At the r2SCAN level, GaCo8Fe4Si3 (Pm-3m, no. 221) shows a net magnetic moment of 1.4 μB/atom.

At the r2SCAN level, Nb2Mg4O9 (P-3c1, no. 165) shows a net magnetic moment of 0.0 μB/atom.

At the r2SCAN level, Al3Fe5B2 (P4/mbm, no. 127) shows a net magnetic moment of 0.0 μB/atom.

At the r2SCAN level, SnGeO4 (Cmmm) shows a formation energy of -1.8 eV/atom.

At the r2SCAN level, Ga5RhZr (P4/mmm, no. 123) shows a density of 7.66 g/cm³, an energy above competing phases of -7 meV/atom, a cohesive energy of 4.17 eV/atom and a states at Fermi level of 0.31 per eV per atom.

At the r²SCAN+rVV10 level, β-BiCsS2 shows a bulk modulus of 22 GPa.

According to r²SCAN+rVV10, SnSc2N (P6_3/mmc, no. 194) has a bulk modulus of 121 GPa.

At the r2SCAN level, MoPt2-type Pt2V (Immm, no. 71) shows a shear modulus of 119 GPa and a Young's modulus of 306 GPa.

According to the RPA on a reaction (on r²SCAN's orbitals), orthorhombic magnesium tin nitride has an energy given off on taking up O2 by the RPA of 8.20 eV per molecule.

At the HSE06 level, GaSr3N3 (P6_3/m, no. 176) shows a computed least direct gap of 1.53 eV.

At the r2SCAN level, NbZr3C4 (Pm-3m, no. 221) shows a bulk modulus of 250 GPa.

At the r2SCAN level, AlGaP2 (P-4m2, no. 115) shows a net magnetic moment of 0.0 μB/atom.

According to r2SCAN, the (210) NiFe4 surface (I4/m, no. 87) has a work function of 4.5 eV.

According to r²SCAN+D4, C3H8S2 (P2_1/c, no. 14) has a lattice energy of 65.9 kJ/mol.

At the HSE06 level, Ca3Al3SbSi2O14 (P321) shows a computed band gap of 6.0 eV.

According to r²SCAN+rVV10, CdMg2Te3 (Cc, no. 9) has a volume of 34 Å³/atom.